DD-PBE0 on HSE06 geometries run on rutile SnO2 in P42/mnm, Os on Sn's site, charge +3, spin 1/2, about D2h symmetry, nucleus: Sn with 6 O at 2.03 to 2.18 Å, 3.24 Å from the atom with the most spin, mean of 2 alike (remark: the isotropic part lacks core polarization) finished: a_iso(¹¹⁹Sn) = -485 MHz, ¹¹⁹Sn dipolar hyperfine coupling T (A∥ = a_iso + 2T) = -26.2 MHz